crystal & symmetry & functional & net spin moment [Bohr magnetons per atom] \\
\hline
tetragonal NaH$_{4}$F$_{5}$ & I4$_{1}$/a, no. 88 & DFT (PBE) & 0.00 \\